First-principles data

[HSE] BaCd₂(1 1 0) in Imma, no. 74, 8.8 Å film: DOS near EF (about ±0.2 eV) = 0.745 states/eV per atom
[r²SCAN] BaRuO₄ in P2₁/c, no. 14, F_O (site 4 of 4), 1 in 16: substitution energy E_sub = -0.84 eV
[HSE03] Sc₃GeN₂ in P6₃/mmc, no. 194, C_N, 1 in 12: DOS near EF (about ±0.4 eV) = 0.192 states/eV per atom
[AM05] Ti₂In₂N in R3̄m, no. 166 (remark: doubtful: it includes the strain energy of another functional's geometry): formation energy from the elements = -0.97 eV per atom
[r²SCAN] MgVI₄ in P2/m, no. 10, two-dimensional structure, 2 layers: largest on-site spin moment = 2.559 μB
[HSE12s] Ta₃B₂(1 0 1) in P4/mbm, no. 127, 8.7 Å film (remark: doubtful: it includes the strain energy of another functional's geometry): surface energy per unit area = 4.05 J/m²
[HSE] KBiSTe(112̄0) in R3m, no. 160, 6.4 Å film: calculated minimum direct band gap = 1.691 eV
[vdW-DF-C09] IrNiCu₄Ag in Cm, no. 8 (remark: doubtful: it includes the strain energy of another functional's geometry): formation energy from the elements = 0.18 eV per atom
[LDA] InGa₃P₃Sb in Pm, no. 6, neutral Vac_Ga (next to 4 P), 32-atom cell, from the pure elements (remark: doubtful: it includes the strain energy of another functional's geometry): E_f = 3.68 eV
[HSE] PbTi3O7 in P21/m, Zr substituting for Ti (site 3 of 3), 1 in 12 (remark: doubtful: it includes the strain energy of another functional's geometry): substitution energy E_sub = -0.68 eV
[r²SCAN] SrGa2Si2 in P-3m1, (11-20) surface, 8.4 Å film: average nearest-neighbor distance ⟨dNN⟩ = 2.588 angstrom, film thickness measured between the outermost atomic centers = 6.558 angstrom, minimum distance between any two atoms = 2.405 angstrom
[SevenNet-0 (machine-learned potential)] Zr₃SiO in Cmcm, no. 63: Hill-averaged shear modulus GH = 58.78 GPa, E_Hill = 159.0 GPa, ν_VRH = 0.352
[HSE12] Pb5Se2Te3 in I4/mmm, (100) surface, 4.5 Å film: VBM depth below vacuum = 5.20 eV
[r²SCAN] RbCrCl3 in C2/c, Fe substituting for Cr (site 2 of 2), 1 in 8 (remark: not the ground state): total spin moment per cell = 32 μB, largest on-site spin moment = 3.606 μB
[PET-OMat-S (machine-learned potential)] O′3-type Na₃SbCo₂O₆(0 1 0), 4.5 Å film: surface energy per unit area = 0.82 J/m²
[GGA-PBEsol] ErPd2Sn, (110) film, about 9 Å thick, with Li for the outermost Er: largest on-site spin moment = 2.546 μB
[r²SCAN] YbZn₁₁ in I4₁/amd, no. 141, neutral Yb_Zn (site 1 of 3), 24-atom cell (remark: doubtful): DOS near EF (about ±0.4 eV) = 1.334 states/eV per atom
[r2SCAN+D3(BJ)-ATM] TaWN(101̄0) in P31m, no. 157, 9.0 Å film: workfunction = 4.28 eV
[r²SCAN] Mg₄PtSi₂(112̄0) in R3̄m, no. 166, 6.6 Å film: surface energy per unit area = 0.99 J/m²
[HSEsol] HfTi₂Te₆ in P3̄1m, no. 162: DOS near EF (about ±0.4 eV) = 0.299 states/eV per atom
[LDA] LiTlZnSe₂ in P3m1, no. 156: Hill-averaged shear modulus GH = 20.87 GPa, E_Hill = 53.99 GPa, elastic constant C11 = 73.71 GPa, elastic constant C12 = 30.70 GPa
[r²SCAN] SrLa₂CuAg₅ in Amm2, no. 38: DOS near EF (about ±0.4 eV) = 0.622 states/eV per atom, ΔH_mix relative to SrLa₂Cu₆ (P6/mmm) and SrLa₂Ag₆ (P6/mmm) = 9.191 meV/atom
[OFR2] HfTi₂Ga₂ in P4/mbm, no. 127, Hg_Ga, 6.25% Hg (remark: doubtful: the cells may differ in a second way, such as a distortion that only some of them made, so their differences needn't come from the stated change): DOS near EF (about ±0.4 eV) = 1.013 states/eV per atom
[HSE12s] V₂Mo, (110)-oriented film, about 11 Å thick: DOS near EF (about ±0.2 eV) = 0.833 states/eV per atom